formula, space group, theory, density of states within about 0.2 eV of the Fermi level [states/eV per atom], shear modulus (Hill average) [GPa], Young's modulus (Hill average) [GPa], Poisson's ratio (Hill average), longitudinal speed of sound in a polycrystal [km/s], transverse speed of sound in a polycrystal [km/s]
Ca3Cd2As4, C2/m, PBEsol, 0.144, 29.21, 73.34, 0.255, 4.169, 2.390